Computed values

Crystal & Case & Theory & Remark & Mean Bader charge on the bonded Si neighbors before the kick [e] \\
\hline
HF-treated Si(110) (starting termination of one H per top Si, uptake of 0.8 HF per nm²) & recoil ejection of H from the surface, 1.25 nm² slab at 0 K, H launched along the outward normal from 1.14 Å below the top atom, 1 bond to substrate Si & r2SCAN meta-GGA & Bader's method divides the host's own bonds unreliably & 1.35 \\